Simulation summary

Formula & Case & Method & Remark & Adsorption energy of the reactant in the initial state, negative when bound [eV] & Energy change of reaction, separated reactants to products after desorption [eV] & Reaction energy from the separated reactants to the adsorbed products, before desorption [eV] & Energy of the desorbed gaseous product relative to its adsorbed state [eV] \\
\hline
amorphous SiO2 with 4.1 F per nm² & ligand transfer F* + Al(CH3)3 → CH3* + AlF(CH3)2, which hands CH3 to a top Si atom (originally bonded to 3 O and 1 F), 1.45 nm² cell & ωB97M-V//r²SCAN+rVV10 with a CCSD(T) cluster correction & not checked against measurements; one patch of a glass that a learned potential made & -0.62 & -0.69 & -1.36 & 0.67 \\
Si(111):H with one H per top Si & etch step (*Si)SiHF2 + HF(g) → *SiH + SiHF3(g) (HF breaking the last Si-Si back bond), in-plane supercell area: 1.15 nm2 & rev-vdW-DF2//r²SCAN+rVV10 & not checked against measurements & -0.24 & -1.30 & -1.44 & 0.14 \\